Computed values

Within HSE12s, La<sub>4</sub>Cu<sub>2</sub>O (I4/mmm) is found to have a DOS near E<sub>F</sub> (about ±0.2 eV) of 0.703 states/eV per atom.

Eu<sub>2</sub>Cu<sub>2</sub>In (Immm) was studied in DFT (PBEsol), where its lowest optical phonon frequency at Γ (imaginary shown as negative) equals 86.36 cm⁻¹.

Within MS-B86bl, TaNb (Cmmm) is found to have a DOS near E<sub>F</sub> (about ±0.2 eV) of 1.405 states/eV per atom and an average Fermi velocity of 5.425 10⁵ m/s.

RbScCdF<sub>6</sub> (P312) was studied in DFT (LDA), where its V/N equals 17 A^3/atom.

Hf<sub>2</sub>Mn<sub>3</sub>Ga (R-3m) was studied in DFT (r2SCAN), where its V/N equals 14 A^3/atom.

AlNbO4 (F-43m) was studied in TASK, where its electron band mass equals 2.87 m_e.

NiHfN2 (I41/amd) was studied in DFT (r2SCAN) (remark: not the ground state; doubtful), where its formation energy from the elements equals -0.9 eV/atom.

Within DFT (PBEsol), CaMgLa<sub>2</sub> (Fm-3m) is found to have a C<sub>44</sub> of 33.34 GPa, an intraband plasma frequency ω<sub>p</sub> (isotropic average) of 3.258 eV, an orientationally averaged ρλ figure of merit of 18.61 10⁻¹⁶ Ω m² and a ν<sub>H</sub> of 0.265.